Calculated properties

* ordered AlSb0.5As0.5 [P-4m2], C_i defect, ordered phase of the alloy: HSE06 (remark: a lower state may be missing; spin-orbit coupling matters here, and is left out; this method missed its lab check) (1+/0) defect level above the top of the valence band 0.16 eV, (1+/0) defect level below the bottom of the conduction band 1.18 eV, (0/1-) defect level above the top of the valence band 0.95 eV, (0/1-) defect level below the bottom of the conduction band 0.39 eV
* Ag_Pd point defect in a free-standing Cairo-pentagonal PdS2 monolayer: dielectric-dependent range-separated hybrid r²SCAN (remark: such values missed their lab check) (1+/0) defect level above the top of the valence band 0.56 eV, (1+/0) defect level below the bottom of the conduction band 2.20 eV, vacuum-referenced (+1/0) charge transition level -5.97 eV, (0/1-) defect level above the top of the valence band 2.10 eV, (0/1-) defect level below the bottom of the conduction band 0.66 eV, vacuum-referenced (0/-1) charge transition level -4.43 eV
* ordered Hf0.5Zr0.5O2 [Cmmm], Cu_Hf defect: r²SCAN with HSE06 band edges (remark: less sure for a partly filled d or f shell; the host's gap may be too narrow; this method missed its lab check) (1-/2-) defect level above the top of the valence band 1.84 eV, (1-/2-) defect level below the bottom of the conduction band 3.46 eV, (2-/3-) defect level above the top of the valence band 3.49 eV, (2-/3-) defect level below the bottom of the conduction band 1.81 eV
* zincblende AlAs [F-43m], Ti_Al defect, total magnetic moment 1 μB for q = 0 and 2 μB for q = -1: HSE06 (0/1-) defect level above the top of the valence band 1.68 eV, (0/1-) defect level below the bottom of the conduction band 0.40 eV
* beta-Si3N4 [P6_3/m], Hf_Si-Ge_Si complex, total magnetic moment 0 μB for q = 0 and 1 μB for q = -1: DD-r²SCAN (remark: one charge is never the lowest (negative U); the pair isn't bound at some charges) (0/1-) defect level above the top of the valence band 5.24 eV, (0/1-) defect level below the bottom of the conduction band 1.71 eV
* beta-Ga2O3 [C2/m], Ge_Ga-C_O complex, lowest-energy configuration for each charge state: HSE06 (remark: its two charges lie on unlike sites or axes; not checked against measurements) (0/1-) defect level above the top of the valence band 3.40 eV, pressure dependence of the (0/-1) level above E_V, d(E_T − E_V)/dP 27 meV/GPa, d(E_C − E_T)/dp, 0/-1 level 19 meV/GPa
* 4H-SiC [P6_3mc], C_i-Cl_C complex, h configuration on the C sublattice, M(q = +1) = 0 μ_B, M(q = 0) = 1 μ_B, with the q = +1 state metastable: HISS (remark: it has rearranged away from the named sites; this method missed its lab check) (1+/0) defect level above the top of the valence band 2.71 eV, (1+/0) defect level below the bottom of the conduction band 0.97 eV
* ordered Ga0.25Al0.75P [P-43m], Zr_Al defect, ordered phase of the alloy: DD-RSH-CAM (remark: less sure for a partly filled d or f shell; this method missed its lab check) (1+/0) defect level above the top of the valence band 1.72 eV, (1+/0) defect level below the bottom of the conduction band 0.74 eV
* monoclinic HfO2 [P21/c], La on Hf's site next to Zr on Hf's site, net spin 1 μB at charge 0 and 0 μB at charge -1: HSE06 (0/1-) defect level above the top of the valence band 0.76 eV, (0/1-) defect level below the bottom of the conduction band 4.96 eV
* fluorite CaF2, Ag_i defect: DD-RSH-CAM (remark: a lower state may be missing; the guest may have taken a host atom's site; less sure for a partly filled d or f shell; the host's gap may be too wide; this method missed its lab check) (1+/1-) defect level above the top of the valence band 10.51 eV, (1+/1-) defect level below the bottom of the conduction band 2.83 eV
* alpha-Al2O3 [R-3c], Ca on Al's site next to interstitial H, in its lowest form at each charge: DD-r²SCAN (remark: not checked against measurements) (1+/0) defect level above the top of the valence band 1.68 eV, pressure dependence of the (+1/0) level above E_V, d(E_T − E_V)/dP 2 meV/GPa, d(E_C − E_T)/dp, +1/0 level 48 meV/GPa
* rhombohedral BaTiO3 [R3m], interstitial Ta: DD-RSH-CAM (remark: a lower state may be missing; spin-orbit coupling matters here, and is left out; less sure for a partly filled d or f shell; the guest may have taken a host atom's site; this method missed its lab check) (4+/3+) defect level above the top of the valence band 3.60 eV, (4+/3+) defect level below the bottom of the conduction band 1.59 eV
* ordered Ga0.5Al0.5Sb [P-4m2], Ru_i defect, ordered phase of the alloy: DD-RSH-CAM (remark: a lower state may be missing; spin-orbit coupling matters here, and is left out; less sure for a partly filled d or f shell; a charge may not be stable; this method missed its lab check) (1+/0) defect level above the top of the valence band 0.01 eV, (1+/0) defect level below the bottom of the conduction band 1.15 eV
* ordered Mg0.25Zn0.75Se [P-43m], Sb_Zn defect, ordered phase of the alloy: r²SCAN with HSE06 band edges (remark: the host's gap may be too narrow) (2+/1+) defect level above the top of the valence band 0.39 eV, (2+/1+) defect level below the bottom of the conduction band 2.25 eV, (1+/0) defect level above the top of the valence band 1.94 eV, (1+/0) defect level below the bottom of the conduction band 0.70 eV, (0/1-) defect level above the top of the valence band 2.48 eV, (0/1-) defect level below the bottom of the conduction band 0.16 eV
* Rh interstitial in a-Hf2Si2O5N2, mean of per-cell minimum-energy sites: r²SCAN+rVV10 on r²SCAN geometries (remark: not checked against measurements; a learned potential made the glass) (2+/1+) defect level above the top of the valence band 0.92 eV, (1+/0) defect level above the top of the valence band 1.71 eV, (0/1-) defect level above the top of the valence band 1.95 eV
* zircon (ZrSiO4), V_Si defect, total magnetic moment 1 μB for q = -3 and 0 μB for q = -4: DD-r²SCAN (remark: one charge is never the lowest (negative U)) (3-/4-) defect level above the top of the valence band 3.58 eV, (3-/4-) defect level below the bottom of the conduction band 4.10 eV